DFT results

When the band of the antisymmetric C-H stretch of CH3 bonded to N (the 2nd highest in wavenumber of 3 such; 2 modes per cell) at the reacting site after the step SiMe2(NMe2)2 → SiMe2(NMe2)* + NMe2* on bare m-HfO2(-111) (1.3 nm² surface cell) is calculated with r2SCAN+rVV10 (remark: not checked against measurements; the product may have lower forms), the infrared intensity per cell for polarization perpendicular to the surface is 21 km/mol.
We ran r2SCAN meta-GGA on an O vacancy next to 2 substitutional N on 2 neighboring O sites, near the interface of amorphous SiO2 on amorphous InGaZnO4 (a-SiO2 side of interface 1, d = 0.3 Å) (remark: one site in one model; a metastable level in HSE06; involves a charge at which two N have bonded as N2 or its anion; includes a wider rearrangement of the stack; an unsure charge correction; the same calculation in HSE06 missed its lab check) and found that its (+6/+5) charge transition level above the VBM of amorphous InGaZnO4 is 0.13 eV.
We ran harmonic transition-state theory on r2SCAN+rVV10//rev-vdW-DF2 on the reaction Al(MeCp)I* → AlI* + (MeCp)* on Al-terminated D023-ZrAl3(110) (remark: the same calculation in rev-vdW-DF2 missed its lab check on barriers) and found that its log10(k_f/s⁻¹) at 200 °C is 7.5, its log10(k_f/s⁻¹) at 300 °C is 8.3, its log10(k_f/s⁻¹) at 400 °C is 8.9 and its lg(k_rev/s⁻¹) at 300 °C, site-normalised, unit coverages is 9.7.
When CH3OH* on Ru(0001) bearing 1.9 pre-adsorbed 1,3-cyclohexadiene (chd) molecules per nm² (1.59 nm² cell, chd: 1,3-cyclohexadiene) is calculated with rev-vdW-DF2, the shortest O-Ru distance (adsorbate O, surface Ru) is 2.33 Å, the d(C–H) in the adsorbate is 1.10 Å, the d(C–O) in the adsorbate is 1.44 Å and the d(O–H) in the adsorbate is 0.99 Å.